- Sb(0001) on AlF3(01−12) (rhombohedral trifluoride structure): r2SCAN+rVV10 with HSE06 band edges n-type barrier height 1.87 eV
- cubic Au(111)/hexagonal BN(0001) interface: r2SCAN+rVV10 with HSE06 band edges (remark: this method failed a lab check: a barrier's change between two metals on one substrate) n-type barrier height 3.47 eV, p-type barrier height 2.05 eV; vs expt.: Au on BN: Schottky barrier for holes 3.1 eV (300 K, p-type, chemically etched surface, C-V)
- ScAl₃(111) [Pm3̄m]/BaNiO₃(101̄0) [P6₃/mmc] interface: r2SCAN+rVV10 with HSE06 band edges (remark: this method failed a lab check: a barrier's change between two metals on one substrate) n-type barrier height 0.53 eV, p-type barrier height 2.66 eV
- BeTe(110) contacted by NiSi<sub>2</sub>: r2SCAN with HSE06 band edges (remark: this method failed a lab check: a barrier's change between two contacts on one III–V crystal; this method failed a lab check: a barrier's change between two nitrides or other such compounds on Si or Ge) n-type barrier height 1.74 eV, p-type barrier height 0.66 eV